First-principles data

When neutral V$_\text{Sn}$ (next to 6 S) in trigonal SnHfS$_{2}$Te$_{2}$ in P3m1 (36 atoms per supercell, pure elements as reference) is calculated with rVV10, the formation energy is 5.28 eV.
We ran r2SCAN on a 2D form of Sc$_{2}$S$_{2}$BrI (remark: doubtful) and found that its EA is 4.34 eV.